Simulation summary

Compound  Case  Theory  Minimum N-Y distance between adsorbate N and surface Y [Å]  Minimum Zr-O distance between adsorbate Zr and surface O [Å]  Largest Δd(Zr-C) on adsorption [Å]  Largest Δd(Zr-N) on adsorption [Å]  Largest Δd(C-N) on adsorption [Å]
ZrCp(NMe2)3 adsorbed on hydroxylated bixbyite Y2O3(111), with 3.1 bridging OH per nm²  coverage 0.52 per nm², intact  r2SCAN+rVV10  2.57  2.13  0.186  0.123  0.018